Simulation summary

the gas-phase dissociative ionization e⁻ + P(NEt2)2(OH) → P(NEt2)(OH) + NEt2⁺ (rearranged) + 2 e⁻; r2SCAN-D4//ωB97X-D3(BJ) (remark: not checked against measurements); E_th (thermochemical, 0 K): 7.96 eV
gas-phase dissociative ionization e⁻ + GeMe3Et → GeMe3 + C2H5⁺ + 2 e⁻; CCSD(T)//ωB97X-D3(BJ) (remark: not checked against measurements); E_th (thermochemical, 0 K): 11.44 eV
gas-phase dissociative ionization e⁻ + SeH(OSiMe3) → SeH + OSiMe3⁺ (rearranged) + 2 e⁻; ωB97M-V//ωB97X-D3(BJ) (remark: not checked against measurements); E_th (thermochemical, 0 K): 8.58 eV
gas-phase ion-pair formation e⁻ + GaMe3(py) → GaMe3⁻ + pyridine⁺ + e⁻, py: pyridine; ωB97M-V//ωB97X-D3(BJ) (remark: not checked against measurements); E_th (thermochemical, 0 K): 10.08 eV
polar dissociation of an isolated MoCl₆ molecule to MoCl₅⁺ and Cl⁻ by electron impact; CCSD(T)//ωB97X-D3(BJ) (remark: not checked against measurements; some of this molecule's thresholds have a large triples correction); E_th (thermochemical, 0 K): 6.91 eV
the gas-phase ion-pair formation e⁻ + SnF4(OH2) → SnF3(OH2)⁺ + F⁻ + e⁻; CCSD(T)//ωB97X-D3(BJ) (remark: not checked against measurements); E_th (thermochemical, 0 K): 9.69 eV
the gas-phase dissociative ionization e⁻ + Mo(CO)(PMe3) → Mo(CO) + PMe3⁺ + 2 e⁻; CCSD(T)//ωB97X-D3(BJ) (remark: not checked against measurements; some of this molecule's thresholds have a large triples correction); E_th (thermochemical, 0 K): 9.59 eV
gas-phase dissociative ionization e⁻ + Cr(CO)4(NCMe) → Cr(CO)4 + MeCN⁺ + 2 e⁻, NCMe: acetonitrile; r2SCAN-D4//ωB97X-D3(BJ) (remark: not checked against measurements); E_th (thermochemical, 0 K): 13.20 eV
gas-phase dissociative electron attachment e⁻ + RhCp(NH3) → Rh(NH3) + Cp⁻; CCSD(T)//ωB97X-D3(BJ) (remark: not checked against measurements; spin-contaminated); E_th (thermochemical, 0 K): 1.83 eV
gas-phase dissociative ionization e⁻ + Mg(OH)(dmap) → Mg(OH) + dmap⁺ (rearranged) + 2 e⁻, dmap: 1-dimethylamino-2-propoxo; r2SCAN-D4//ωB97X-D3(BJ) (remark: not checked against measurements); E_th (thermochemical, 0 K): 9.06 eV
gas-phase dissociative ionization e⁻ + Sb(OH)(OiPr)2 → Sb(OiPr)2⁺ + OH + 2 e⁻; PBE0-D3(BJ)//ωB97X-D3(BJ) (remark: not checked against measurements); E_th (thermochemical, 0 K): 10.39 eV
gas-phase dissociative ionization e⁻ + AlMe2(OPh) → AlMe(OPh) + CH3⁺ + 2 e⁻; CCSD(T)//ωB97X-D3(BJ) (remark: not checked against measurements); E_th (thermochemical, 0 K): 13.37 eV
gas-phase dissociative electron attachment e⁻ + MgCp(SiMe3) → MgCp⁻ + SiMe3; r2SCAN-D4//ωB97X-D3(BJ) (remark: not checked against measurements); E_th (thermochemical, 0 K): 1.48 eV
gas-phase dissociative ionization e⁻ + ScCl3(NMe3) → ScCl3⁺ + NMe3 + 2 e⁻; PBE0-D3(BJ)//ωB97X-D3(BJ) (remark: not checked against measurements); E_th (thermochemical, 0 K): 12.55 eV
gas-phase dissociative electron attachment e⁻ + Zr(NMe2)3(OSiH3) → Zr(NMe2)2(OSiH3) + NMe2⁻; ωB97M-V//ωB97X-D3(BJ) (remark: not checked against measurements); E_th (thermochemical, 0 K): 3.33 eV
the gas-phase dissociative ionization e⁻ + WHEt5 → WEt5⁺ + H + 2 e⁻; B2GP-PLYP-D3(BJ)//ωB97X-D3(BJ) (remark: not checked against measurements); E_th (thermochemical, 0 K): 8.00 eV
the gas-phase dissociative electron attachment e⁻ + ScCl2(NiPr2) → ScCl(NiPr2)⁻ (rearranged) + Cl; PBE0-D3(BJ)//ωB97X-D3(BJ) (remark: not checked against measurements); E_th (thermochemical, 0 K): 4.60 eV
gas-phase dissociative ionization e⁻ + MnEt(CO)5 → MnEt(CO)4 + CO⁺ + 2 e⁻; ωB97M-V//ωB97X-D3(BJ) (remark: not checked against measurements); E_th (thermochemical, 0 K): 15.08 eV
gas-phase ion-pair formation e⁻ + InMe3(NCMe) → InMe3⁻ + MeCN⁺ + e⁻, NCMe: acetonitrile; CCSD(T)//ωB97X-D3(BJ) (remark: not checked against measurements); E_th (thermochemical, 0 K): 12.34 eV
gas-phase dissociative electron attachment e⁻ + Ti(OtBu)4 → Ti(OtBu)3 + OtBu⁻; r2SCAN-D4//ωB97X-D3(BJ) (remark: not checked against measurements); E_th (thermochemical, 0 K): 2.56 eV
the gas-phase dissociative ionization e⁻ + AlCl2(dmae) → AlCl(dmae)⁺ + Cl + 2 e⁻, dmae: 2-dimethylaminoethoxo; CCSD(T)//ωB97X-D3(BJ) (remark: not checked against measurements); E_th (thermochemical, 0 K): 11.00 eV
the gas-phase ion-pair formation e⁻ + CrO2(OH)(OiPr) → CrO2(OiPr)⁺ (rearranged) + OH⁻ + e⁻; ωB97M-V//ωB97X-D3(BJ) (remark: not checked against measurements); E_th (thermochemical, 0 K): 9.74 eV
gas-phase ion-pair formation e⁻ + AlMe2(NMe2) → AlMe2⁻ + NMe2⁺ (rearranged) + e⁻; r2SCAN-D4//ωB97X-D3(BJ) (remark: not checked against measurements); E_th (thermochemical, 0 K): 9.05 eV
gas-phase dissociative electron attachment e⁻ + MgCpCl → MgCl⁻ + Cp; B2GP-PLYP-D3(BJ)//ωB97X-D3(BJ) (remark: not checked against measurements); E_th (thermochemical, 0 K): 2.12 eV